{"formula": "rock-salt SiC", "xc": "LAK", "remark": "doubtful: it includes the strain energy of another functional's geometry", "total-energy difference E − E_R3m [meV per atom]": 915.5}